DFT results

MoTaBa2O6 (space group R-3m) by r2SCAN => cell volume per atom 13.8 Å³/atom